{"compound": "InGaZnO4 in a low-density amorphous state at 5.24 g/cm³", "system": "O atom (bonded to 1 In, 1 Ga and 1 Zn; 3.28 Å from the defect) at an O vacancy holding one H (charge -1; as H on metal; the missing O was bonded to 1 In and 2 Zn; nearest metals Zn at 1.9 Å, In at 2.4 Å, Zn at 2.8 Å, Ga at 3.2 Å and Ga at 3.4 Å)", "method": "LAK on r²SCAN geometries", "remark": "such values missed their lab check; a learned potential made the glass; metals trap two of the electrons, and in HSE06 such forms are almost never as stable as charge +1", "oxygen-17 quadrupolar coupling C_Q [MHz]": 3.37}